{"compound": "Li3CuHf2Se6", "space_group": "C2/m, monoclinic", "method": "DFT (r2SCAN)", "electron m* (∥ b) [mₑ]": 0.37, "electron effective mass at 4° from [101] [mₑ]": 0.63, "electron effective mass at 3° from [10−1] [mₑ]": 3.3}
{"compound": "K3Pa2PuSe6", "space_group": "C2/m", "method": "r²SCAN+rVV10", "electron effective mass along the a axis [mₑ]": 4.6, "electron m* (∥ b) [mₑ]": 4.7}
{"compound": "Ba5Sb2O10", "space_group": "Cmc2_1, orthorhombic", "method": "DFT (r2SCAN)", "electron m* (∥ b) [mₑ]": 0.44, "me*[001] [mₑ]": 0.47, "electron effective mass along the a axis [mₑ]": 0.49}
{"compound": "BiGaZrO5", "space_group": "C2/c, monoclinic", "method": "DFT (r2SCAN)", "electron effective mass at 3° from [101] [mₑ]": 0.57, "electron effective mass at 2° from [10−1] [mₑ]": 1.6, "electron m* (∥ b) [mₑ]": 2.1}